Q: What does DFT (PBEsol) give for Ni₅Re in P6̄2m, hexagonal?
A: The lowest zone-center optical phonon frequency (negative if imaginary) is 144.6 1/cm.

Task: estimate the DFT (PBEsol) result for Ga₂Li₂Se₃Te in C2, monoclinic (under biaxial strain of +1% in the (010) plane).
Answer: lowest zone-center optical phonon frequency (negative if imaginary) 59.75 1/cm, mean high-frequency relative permittivity 6.510 and n_avg (long-wavelength limit, mean over directions) 2.551

Task: estimate the r2SCAN meta-GGA result for HfPtPdCu in I-4m2.
Answer: lowest zone-center optical phonon frequency (negative if imaginary) 122.0 1/cm

Q: What does r2SCAN meta-GGA give for HfO₈TiZr₂ in I4̄2m, tetragonal (under biaxial strain of -1% in the (001) plane)?
A: The lowest zone-center optical phonon frequency (negative if imaginary) is 108.5 1/cm.

Task: estimate the r2SCAN meta-GGA result for BaBiHHg in P4/nmm, tetragonal.
Answer: lowest zone-center optical phonon frequency (negative if imaginary) 27.75 1/cm

Q: What does DFT (PBEsol) give for Cu₇Pd in Fm3̄m, cubic?
A: The lowest zone-center optical phonon frequency (negative if imaginary) is 106.3 1/cm.

Task: estimate the HSE06+D3(BJ) result for Br₆SrTh in C2/m, monoclinic (with the lattice vectors of CaThBr₆).
Answer: lowest zone-center optical phonon frequency (negative if imaginary) 10.89 1/cm

Q: What does PET-MAD-S 1.6 (machine-learned potential) give for BaCdMoO₆Sr in F4̄3m, cubic (with the lattice vectors of BaSrZnMoO₆)?
A: The lowest zone-center optical phonon frequency (negative if imaginary) is -179.7 1/cm.

Task: estimate the r2SCAN meta-GGA result for Al₂NiPt in P4/mmm, tetragonal (uniaxially strained by -0.8% along [001]).
Answer: lowest zone-center optical phonon frequency (negative if imaginary) 111.5 1/cm

Task: estimate the DFT (PBEsol) result for TaWMo2C4 in P3m1.
Answer: lowest zone-center optical phonon frequency (negative if imaginary) 117.4 1/cm, phonon-limited basal-plane resistivity at 300 K 19.39 μΩ·cm, c-axis resistivity due to electron-phonon scattering at 300 K 48.90 μΩ·cm, electron-phonon interaction constant lambda 0.330 and conduction-electron mean free path at 300 K 8.120 nm

Task: estimate the HSE06 hybrid DFT result for A15 AuV₃ (under biaxial strain of -2.4% in the (001) plane).
Answer: lowest zone-center optical phonon frequency (negative if imaginary) 76.25 1/cm

Q: What does r2SCAN meta-GGA give for BaAsF in Cmcm (-1% biaxial strain in the (001) plane)?
A: The lowest zone-center optical phonon frequency (negative if imaginary) is 83.03 1/cm.